Calculated properties

gas-phase oxidative addition Ru(Me-amd)2(CO) + HI → RuH(Me-amd)2I(CO), Me-amd: N,N'-dimethylacetamidinate | ωB97X-D3(BJ) (remark: the path may end in a higher isomer of the product) | I-H distance (broken bond, in the product) 3.87 Å | I-H Mayer bond order (broken bond, in the product) 0.00 | Ru-I distance (new bond in the product) 2.69 Å | Ru-I Mayer bond order (new bond in the product) 0.94 | Ru-H distance (new bond in the product) 1.54 Å | Ru-H Mayer bond order (new bond in the product) 0.82